DFT results

| formula | case | method | remark | stable charge state q for EF anywhere in the InP band gap [e] |
|---|---|---|---|---|
| near-interfacial O vacancy in the Al2O3/InP(001) heterostructure (In-terminated substrate) | 3.5 Å into the amorphous Al2O3 from interface 1, the upper cation-terminated (001) face of InP against Al2O3, at a site bonded to 3 Al | HISS | one site in one model; shallow levels aren't counted; includes a wider rearrangement of the stack; a lower structure may be missing | 2 |